DFT results

With r2SCAN, we obtain for monoclinic Ga₃ZnZr₂ (Cm, #8) a net moment of 0.00 μB per atom.
With RPBE, we obtain for a (1 1 1) slab of tetragonal RhNi₂Zr (P4/mmm, #123) an adsorption energy of whole H2O in RPBE of -0.53 eV.
Calculations on Rb on Mg's site in MgZn3Se4 (I-42m) with the study of a defect (r2SCAN, against HSE06's band edges, with one trapped carrier's self-interaction removed) yield a defect's formation energy in mid-gap, under the growth that favours it of 2.27 eV.
With r2SCAN, we obtain for orthorhombic AlAg₄Ca (Cmmm, #65) a shear modulus of 30 GPa and a Young's modulus of 80 GPa.
With r2SCAN, we obtain for orthorhombic Zn₅Fe₃ (Cmmm, #65) a density of 8.01 g/cm³, an energy above competing phases of 18 meV/atom, a cohesive energy of 2.68 eV/atom and a states at Fermi level of 0.33 per eV per atom.
Calculations on In9Sb8N (P1) with r2SCAN yield an energy of the cheapest swap of two unlike atoms of 1.15 eV.
Calculations on YHSe (P-6m2) with r2SCAN yield a shear modulus of 67 GPa and a Young's modulus of 160 GPa.
With r2SCAN, we obtain for monoclinic W₂InLiO₈ (C2/c, #15) a net moment of 0.00 μB per atom.